Calculated properties

SevenNet-l3i5 (machine-learned potential) run on orthorhombic HfIrNiSi2 (Cccm) (remark: without LO-TO splitting) finished: maximum zone-center phonon frequency (no LO-TO splitting) = 515 cm^-1
MACE-MPA-0 (machine-learned potential) run on hexagonal CaIn2Bi2 (P63/mmc) (remark: without LO-TO splitting) finished: maximum zone-center phonon frequency (no LO-TO splitting) = 156 cm^-1
DFT-r2SCAN run on Tl4Bi3Sb (I4/mmm) (remark: without LO-TO splitting) finished: maximum zone-center phonon frequency (no LO-TO splitting) = 76 cm^-1
DFT-HSE06 run on tetragonal MgNi6Ga (P4/mmm) (remark: without LO-TO splitting) finished: maximum zone-center phonon frequency (no LO-TO splitting) = 337 cm^-1
PET-OMat-S (machine-learned potential) run on trigonal SrCoAlO6 (P-31c) (remark: without LO-TO splitting) finished: maximum zone-center phonon frequency (no LO-TO splitting) = 602 cm^-1
MACE-MPA-0 (machine-learned potential) run on Pb4Sn3S2Te5 (Cm) (remark: without LO-TO splitting) finished: maximum zone-center phonon frequency (no LO-TO splitting) = 175 cm^-1
GFN1-xTB (tight binding) run on ScB4As5 (I-4) (remark: without LO-TO splitting) finished: maximum zone-center phonon frequency (no LO-TO splitting) = 744 cm^-1
MACE-MPA-0 (machine-learned potential) run on trigonal Pb5Si10C (P3m1) (remark: without LO-TO splitting) finished: maximum zone-center phonon frequency (no LO-TO splitting) = 515 cm^-1
MACE-MPA-0 (machine-learned potential) run on Sc5NbRu8In2 (P2/m) (remark: without LO-TO splitting) finished: maximum zone-center phonon frequency (no LO-TO splitting) = 239 cm^-1
SevenNet-0+D3(BJ) (machine-learned potential) run on monoclinic C4H10F4GeS2 (P21/c), at 3 GPa (remark: without LO-TO splitting) finished: maximum zone-center phonon frequency (no LO-TO splitting) = 3139 cm^-1
SevenNet-0 (machine-learned potential) run on cubic Ti6Ga2O (Fm-3m) (remark: without LO-TO splitting) finished: maximum zone-center phonon frequency (no LO-TO splitting) = 387 cm^-1
EAM (force field) run on monoclinic Ti2Cu7 (C2/m) (remark: without LO-TO splitting) finished: maximum zone-center phonon frequency (no LO-TO splitting) = 365 cm^-1
EAM (force field) run on Pt12CuNi2 (I4/m) (remark: without LO-TO splitting) finished: maximum zone-center phonon frequency (no LO-TO splitting) = 194 cm^-1
MACE-MPA-0+D3(BJ) (machine-learned potential) run on monoclinic C12H24MnN6O2S4 (P21/c), at 2 GPa (remark: without LO-TO splitting) finished: maximum zone-center phonon frequency (no LO-TO splitting) = 3284 cm^-1
DFT-PBEsol run on Ti2CoSi2 (P4/mbm) (remark: without LO-TO splitting) finished: maximum zone-center phonon frequency (no LO-TO splitting) = 481 cm^-1
SevenNet-l3i5 (machine-learned potential) run on La3Cu4Si4 (I-43m) (remark: without LO-TO splitting) finished: maximum zone-center phonon frequency (no LO-TO splitting) = 350 cm^-1
HSE12 run on Hg2PoTe (P4/mmm), +2% uniaxial strain along [110] (remark: without LO-TO splitting) finished: maximum zone-center phonon frequency (no LO-TO splitting) = 105 cm^-1
SevenNet-l3i5 (machine-learned potential) run on tetragonal Sr2ErPt4Ga3 (P-4m2) (remark: without LO-TO splitting) finished: maximum zone-center phonon frequency (no LO-TO splitting) = 189 cm^-1
SevenNet-0 (machine-learned potential) run on tetragonal SrCu2O4 (I41/a) (remark: without LO-TO splitting) finished: maximum zone-center phonon frequency (no LO-TO splitting) = 586 cm^-1
CHGNet 0.3.0+D3(BJ) (machine-learned potential) run on K2O, two-dimensional (2D) nanosheet (remark: without LO-TO splitting) finished: maximum zone-center phonon frequency (no LO-TO splitting) = 273 cm^-1
MACE-MPA-0 (machine-learned potential) run on RuPt2CoGe2 (P-6m2) (remark: without LO-TO splitting) finished: maximum zone-center phonon frequency (no LO-TO splitting) = 215 cm^-1
MACE-MPA-0 (machine-learned potential) run on trigonal PbGe2Se2Te (P3m1) (remark: without LO-TO splitting) finished: maximum zone-center phonon frequency (no LO-TO splitting) = 180 cm^-1
MACE-MPA-0 (machine-learned potential) run on FeRhPd (P4/nmm) (remark: without LO-TO splitting) finished: maximum zone-center phonon frequency (no LO-TO splitting) = 233 cm^-1
rev-vdW-DF2 run on monoclinic ScSeF (C2/m) (remark: without LO-TO splitting) finished: maximum zone-center phonon frequency (no LO-TO splitting) = 379 cm^-1
DFT-HSE06 run on tetragonal Ca3Ga (P4/mmm) (remark: without LO-TO splitting) finished: maximum zone-center phonon frequency (no LO-TO splitting) = 170 cm^-1
rVV10 run on triclinic C24H12Cl4N4O2S8 (P-1), at 2 GPa (remark: without LO-TO splitting) finished: maximum zone-center phonon frequency (no LO-TO splitting) = 3212 cm^-1
PET-OMAD-S (machine-learned potential) run on MgSnS2 (P4/nmm) (remark: doubtful: it relaxed to a cell whose proportions differ from the given one's by over 8%; without LO-TO splitting) finished: maximum zone-center phonon frequency (no LO-TO splitting) = 368 cm^-1
r²SCAN+D3(BJ) run on triclinic C4H12F4O2Se2Sn2 (P-1), at 2 GPa (remark: without LO-TO splitting) finished: maximum zone-center phonon frequency (no LO-TO splitting) = 3199 cm^-1
rVV10 run on monoclinic C10H4Cl2N4Se4 (P21/c) (remark: without LO-TO splitting) finished: maximum zone-center phonon frequency (no LO-TO splitting) = 3099 cm^-1
MACE-MPA-0 (machine-learned potential) run on BaCa2Al (Cmcm) (remark: doubtful: it relaxed to a cell whose proportions differ from the given one's by over 8%; without LO-TO splitting) finished: maximum zone-center phonon frequency (no LO-TO splitting) = 177 cm^-1
DFT (LDA) run on cubic LiTaRuSi (F-43m) (remark: without LO-TO splitting) finished: maximum zone-center phonon frequency (no LO-TO splitting) = 477 cm^-1
MACE-MPA-0 (machine-learned potential) run on monoclinic NaBa2Fe2N3 (C2/c) (remark: without LO-TO splitting) finished: maximum zone-center phonon frequency (no LO-TO splitting) = 538 cm^-1